Calculations on BaHf2F11 (Ibam) with DFT (r2SCAN) yield a Hf–F nearest-neighbor distance of 2.00 angstrom and a Ba–F nearest-neighbor distance of 2.66 angstrom.
With DFT (r2SCAN), we obtain for rhombohedral ordered PdGa0.75Al0.25 (R3, rhombohedral) a Pd–Al nearest-neighbor distance of 2.54 angstrom and a Pd–Ga nearest-neighbor distance of 2.55 angstrom.